* TaMoPt2 (No. 123): r2SCAN quadrupole coupling size (Mo) 0.754 MHz, highest NQR line (Mo) 0.226 MHz, field gradient Vzz (Pt) -11.2 ×10²¹ V/m², field gradient's asymmetry (Pt) 0.39